Computed values

a-WO3, reaction W-O + NH3 → W-NH2 + H-O of one molecule with one W-O bond, post-reaction structure for one scissile bond (1.94 Å, chosen for a low TS), attacked W center bound to 5 O, leaving-group O to 2 W at 105° to the scissile bond by r2SCAN+rVV10 (remark: a learned potential made the glass; other bonds change too; its cells are open ones, with large voids) => distance from the attacked W to the leaving O 3.16 Å, distance from the attacked W to the molecule's N 1.96 Å, distance from the molecule's N to the transferred H 1.78 Å, distance from the leaving O to the transferred H 1.00 Å